Compound  Theory  Remark  Activation barrier from the separately adsorbed reactants [eV]
CH₃CHC(C)O* + O* → CH₂CHC(C)O* + OH* on Mo(321)  optB88-vdW//rev-vdW-DF2  the same calculation in rev-vdW-DF2 missed its lab check  1.39
elementary step cyclo[C(CHCH₂)CHCHCHCH]* + O* -> cyclo[C(CHCH)CHCHCHCH]* + OH* on the Rh(111) surface  rev-vdW-DF2  this method missed its lab check  1.49
the reaction CH3C(O)NCH2* + O* → CH3C(O)NCH* + OH* on Ru(0001)  RPBE//rev-vdW-DF2  -  1.68
the reaction NH3* + O* → NH2* + OH* on Ir(111)  RPBE//rev-vdW-DF2  -  0.96
reaction Ti(N(CH3)2)2(C2H5)Cl* + H* → Ti(N(CH3)2)2Cl* + C2H6* on Al-terminated γ-TiAl(110)  r2SCAN+rVV10//rev-vdW-DF2  the same calculation in rev-vdW-DF2 missed its lab check; the slab's lower magnetic state isn't used  1.23